Simulation summary

compound; space group; method; shear modulus (VRH average) [GPa]; Young's modulus (Voigt–Reuss–Hill average) [GPa]; elastic modulus C11 [GPa]; elastic modulus C12 [GPa]; elastic modulus C13 [GPa]; elastic modulus C33 [GPa]
V2GaSi; P63/mmc; PET-OMAD-S (machine-learned potential); 71.16; 180.3; 188.8; 63.47; 123.1; 188.9
Li2AlBSe4; I-4; PET-OMAD-S+D3(BJ) (machine-learned potential); 17.54; 47.15; 75.30; 31.15; 46.20; 55.81